Within MACE-MPA-0 (machine-learned potential), Ti2WNiSi4 (space group Pm, monoclinic) is found to have a G_VRH of 62.56 GPa and a Young's modulus (Voigt–Reuss–Hill average) of 168.2 GPa.
Within GGA-PBEsol, cubic TiS2 (space group Fd-3m, cubic) is found to have a G_VRH of 31.38 GPa, a Young's modulus (Voigt–Reuss–Hill average) of 78.59 GPa, an elastic tensor component C11 of 82.88 GPa, an elastic tensor component C12 of 37.94 GPa, an elastic tensor component C44 of 39.24 GPa and a νH of 0.253.
Within PET-OMat-S (machine-learned potential), TiGe3C4 (space group P3m1, trigonal) is found to have a G_VRH of 96.61 GPa, a Young's modulus (Voigt–Reuss–Hill average) of 241.2 GPa, an elastic tensor component C11 of 327.7 GPa, an elastic tensor component C12 of 88.76 GPa, an elastic tensor component C13 of 68.35 GPa and an elastic tensor component C33 of 331.7 GPa.
Hf4Zr2C3N3 (space group Cm) was studied in MACE-MPA-0 (machine-learned potential), where its G_VRH equals 178.1 GPa, its Young's modulus (Voigt–Reuss–Hill average) equals 437.7 GPa, its νH equals 0.229, its polycrystalline longitudinal elastic wave velocity vl equals 6.776 km/s, its isotropic aggregate VS equals 4.017 km/s and its Debye temperature from elastic constants equals 575.1 K.